First-principles data

ordered Mo₀.₇₅W₀.₂₅O₃ (space group Cm) was studied in PBEsol, where its lowest zone-centre optic mode frequency (negative when imaginary) equals -32.69 cm^-1.
Within LDA, MoPt2 (space group Immm) (-1.5% uniaxial strain along [100]) is found to have a lowest zone-centre optic mode frequency (negative when imaginary) of 110.1 cm^-1.